According to Boltzmann equation in r²SCAN, Al4 Fe2 O9 [P-3c1] (temperature: 300) (remark: without scattering by spins) has an average κ_L at room temperature (BTE, r2SCAN) of 13.70 W m⁻¹ K⁻¹, a r2SCAN BTE phonon thermal conductivity κ_ph in the direction of poorest heat conduction at room temperature of 13.11 W m⁻¹ K⁻¹ and a ratio of κ_L in the most conductive direction to that in the least conductive at room temperature (Boltzmann transport, r²SCAN) of 1.13.